Simulation summary

| compound | space group | system | functional | remark | result |
|---|---|---|---|---|---|
| Sr4CaO5 | I4/m | interstitial O | DFT-HSE06 | further charges may be stable | trap level E_t − E_v (0/2-) 3.22 eV; trap depth E_c − E_t (0/2-) 1.67 eV |
| InAsSe3 | Cmc2_1 | Fe atom occupying an As lattice site | DFT-HSE06 | - | trap level E_t − E_v (0/-) 0.17 eV; trap depth E_c − E_t (0/-) 1.05 eV |
| AgZn2GaO4 | I-42m | N on O's site | DD-RSH-CAM | - | trap level E_t − E_v (+/0) 0.13 eV; trap depth E_c − E_t (+/0) 2.59 eV; trap level E_t − E_v (0/-) 2.47 eV; trap depth E_c − E_t (0/-) 0.25 eV |
| carbon (C) | Fd-3m | substitutional Au | DFT-HSE06 | - | trap level E_t − E_v (2+/+) 0.62 eV; trap level E_t − E_v (+/0) 2.03 eV; trap depth E_c − E_t (+/0) 3.27 eV; trap level E_t − E_v (0/-) 3.18 eV; trap depth E_c − E_t (0/-) 2.12 eV; trap level E_t − E_v (-/2-) 4.65 eV |
| Sr2ZnBiP | P2_1/m | H interstitial | DFT-HSE06 | further charges may be stable | trap level E_t − E_v (+/-) 0.10 eV; trap depth E_c − E_t (+/-) 0.74 eV |
| TiSi2O6 | C2/c | Ti vacancy | r2SCAN with HSE06 band edges | further charges may be stable | trap level E_t − E_v (2-/4-) 3.72 eV; trap depth E_c − E_t (2-/4-) 1.49 eV |
| SnS2 | Fd-3m | interstitial H | r2SCAN with HSE06 band edges | - | trap level E_t − E_v (+/0) 2.03 eV; trap depth E_c − E_t (+/0) 0.04 eV |
| HgZnSe2 | Pna21 | Se vacancy, site 4a at 0.1 0.14 0.61 | DFT-HSE06 | further charges may be stable | trap level E_t − E_v (2+/0) 0.76 eV; trap depth E_c − E_t (2+/0) 0.31 eV |
| massicot (lead(II) oxide) | - | O interstitial | DD-RSH-CAM | - | trap level E_t − E_v (2+/0) 1.04 eV; trap depth E_c − E_t (2+/0) 2.34 eV; trap level E_t − E_v (0/2-) 2.27 eV; trap depth E_c − E_t (0/2-) 1.11 eV |
| CaMgB14 | Imma | B vacancy, site 8h at 0 0.14 0.38 | DFT-HSE06 | - | trap level E_t − E_v (3+/2+) 0.33 eV; trap depth E_c − E_t (3+/2+) 1.44 eV; trap level E_t − E_v (2+/+) 0.60 eV; trap depth E_c − E_t (2+/+) 1.18 eV; trap level E_t − E_v (+/0) 0.97 eV; trap depth E_c − E_t (+/0) 0.80 eV |
| bismuth platinate pyrochlore | - | Sn atom occupying a Bi lattice site | DFT-HSE06 | further charges may be stable | trap level E_t − E_v (+/0) 1.72 eV; trap depth E_c − E_t (+/0) 0.37 eV |
| Ba2Ca(BO3)2 | C2/m | Ba vacancy | DFT-HSE06 | further charges may be stable | trap level E_t − E_v (-/2-) 0.94 eV; trap depth E_c − E_t (-/2-) 4.96 eV |